Simulation summary

Silver incorporated on the palladium sublattice (Ag_Pd) (12-fold site) in tetragonal GaPd5Mn (space group P4/mmm, #123) (1 in 20) was studied in PBEsol+DMFT, where its largest lasting magnetic moment of any d shell in the paramagnetic regime equals 4.090 Bohr magnetons and its maximum instantaneous local moment of a d shell equals 4.174 Bohr magnetons.
Ta substituting for Co in Heusler TiCo2Al (space group Fm-3m) (6.25% Ta) was studied in PBEsol+DMFT, where its largest lasting magnetic moment of any d shell in the paramagnetic regime equals 0.340 Bohr magnetons and its maximum instantaneous local moment of a d shell equals 1.588 Bohr magnetons.
Within PBEsol+DMFT, the (100) surface plane of monoclinic MnCaCsCl6 (space group C2, #5) (10.4 Å film) is found to have a largest lasting magnetic moment of any d shell in the paramagnetic regime of 4.062 Bohr magnetons and a maximum instantaneous local moment of a d shell of 4.150 Bohr magnetons.
Within PBEsol+DMFT, triclinic HgCuF5 (space group P-1, #2) is found to have a largest lasting magnetic moment of any d shell in the paramagnetic regime of 1.835 Bohr magnetons and a maximum instantaneous local moment of a d shell of 1.875 Bohr magnetons.
hexagonal Mn5HfO6 (space group P-6, #174) was studied in PBEsol+DMFT (remark: not the ground state), where its largest lasting magnetic moment of any d shell in the paramagnetic regime equals 4.832 Bohr magnetons and its maximum instantaneous local moment of a d shell equals 4.850 Bohr magnetons.
The (110) surface plane of cubic GaFeMnV (space group F-43m, #216) (4.0 Å film) was studied in PBEsol+DMFT, where its largest lasting magnetic moment of any d shell in the paramagnetic regime equals 3.254 Bohr magnetons and its maximum instantaneous local moment of a d shell equals 3.478 Bohr magnetons.
hexagonal Ni3Pt (space group P6_3/mmc, #194) was studied in PBEsol+DMFT, where its largest lasting magnetic moment of any d shell in the paramagnetic regime equals 0.340 Bohr magnetons and its maximum instantaneous local moment of a d shell equals 1.056 Bohr magnetons.
Titanium incorporated on the molybdenum sublattice (Ti_Mo) in beta-MoB2 (space group R-3m, #166) (1 in 8) was studied in PBEsol+DMFT, where its largest lasting magnetic moment of any d shell in the paramagnetic regime equals 0.092 Bohr magnetons and its maximum instantaneous local moment of a d shell equals 1.723 Bohr magnetons.
Within PBEsol+DMFT, palladium incorporated on the iridium sublattice (Pd_Ir) (site 1 of 3) in trigonal CuAgIr3Ru5 (space group P3m1, #156) (11.1% Pd) is found to have a largest lasting magnetic moment of any d shell in the paramagnetic regime of 0.441 Bohr magnetons and a maximum instantaneous local moment of a d shell of 1.610 Bohr magnetons.
Within PBEsol+DMFT, zinc incorporated on the iron sublattice (Zn_Fe) in tetragonal Fe2LaKO6 (space group P4/mmm, #123) (1 in 8) is found to have a largest lasting magnetic moment of any d shell in the paramagnetic regime of 3.881 Bohr magnetons and a maximum instantaneous local moment of a d shell of 4.024 Bohr magnetons.
The (101) surface plane of tetragonal Al4GaFe5 (space group P4/mmm, #123) (8.4 Å film) was studied in PBEsol+DMFT, where its largest lasting magnetic moment of any d shell in the paramagnetic regime equals 2.450 Bohr magnetons and its maximum instantaneous local moment of a d shell equals 2.665 Bohr magnetons.
Within PBEsol+DMFT, tetragonal PdPt3Co4 (space group P4/mmm, #123) is found to have a largest lasting magnetic moment of any d shell in the paramagnetic regime of 1.560 Bohr magnetons and a maximum instantaneous local moment of a d shell of 1.881 Bohr magnetons.
The (001) surface of CoPt2 (space group Cmcm) (3.8 Å film) was studied in PBEsol+DMFT, where its largest lasting magnetic moment of any d shell in the paramagnetic regime equals 1.778 Bohr magnetons, its maximum instantaneous local moment of a d shell equals 1.983 Bohr magnetons and its ratio of the quasiparticle effective mass to the band mass equals 4.638.
The (001) surface plane of orthorhombic CoIr (space group Pnma, #62) (10.3 Å film) was studied in PBEsol+DMFT, where its largest lasting magnetic moment of any d shell in the paramagnetic regime equals 1.451 Bohr magnetons, its maximum instantaneous local moment of a d shell equals 1.845 Bohr magnetons and its ratio of the quasiparticle effective mass to the band mass equals 2.414.
A neutral missing silver atom (v_Ag) (site 2 of 2) in monoclinic Ni3Ag3TeO8 (space group C2/m, #12) (30-atom cell) was studied in PBEsol+DMFT, where its largest lasting magnetic moment of any d shell in the paramagnetic regime equals 1.835 Bohr magnetons and its maximum instantaneous local moment of a d shell equals 1.886 Bohr magnetons.
Iodine incorporated on the selenium sublattice (I_Se) in 1T-VSe2 (1 in 18) was studied in PBEsol+DMFT, where its largest lasting magnetic moment of any d shell in the paramagnetic regime equals 0.771 Bohr magnetons and its maximum instantaneous local moment of a d shell equals 2.009 Bohr magnetons.